DFT results

With HSE06, we obtain for ordered Ga0.5Al0.5As0.75Sb0.25 in No. 35 (uniaxial strain ε = +2% along [010]) a computed smallest direct gap of 1.037 eV, an energy relative to the unstrained cell of 3.182 meV/atom and a uniaxial stress, positive in tension of 2.067 GPa.

Calculations on BiCdI6Rb in No. 149 (under 1.5 GPa pressure) with DD-PBE0 yield a computed smallest direct gap of 4.008 eV.

With HSE06, we obtain for B5N3PAs in Imm2 (+1.5% shear strain between [001] and [100]) a computed smallest direct gap of 1.199 eV, an energy relative to the unstrained cell of 1.500 meV/atom and a shear stress of 3.896 GPa.

With DSH, we obtain for H3Nb2Se6Ta in No. 8 a computed smallest direct gap of 2.435 eV.

When unstrained AsB (F-43m) is measured, the smallest direct gap is 4.12 eV (298 K, ellipsometry). Calculations on cubic AsB (uniaxial strain ε = +1.5% along [001]) with HSE06 yield a computed smallest direct gap of 4.007 eV, an energy relative to the unstrained cell of 2.555 meV/atom and a uniaxial stress, positive in tension of 4.036 GPa.

With DD-r2SCANH, we obtain for C5Ge3Ti2 in No. 156 a computed smallest direct gap of 2.318 eV.

With HSE06+D3(BJ), we obtain for BrNTi in No. 59 (lattice parameters set to HfNBr values) a computed smallest direct gap of 1.393 eV.

With r2SCAN+rVV10, we obtain for ordered WSe1.25Te0.75 in No. 156 a computed smallest direct gap of 0.594 eV.

Calculations on CsHgKO2 in No. 107 with HSE06 yield a computed smallest direct gap of 3.520 eV.

Calculations on Cs2F6Ti in No. 225 with B3PW91 yield a computed smallest direct gap of 7.519 eV and a median energy of the optical transitions of 15.46 eV.

With vdW-DF-C09, we obtain for Cd3STe2 in No. 36 a computed smallest direct gap of 0.858 eV.

With HSE06, we obtain for Hf3SiO8 in P-43m a computed smallest direct gap of 6.072 eV.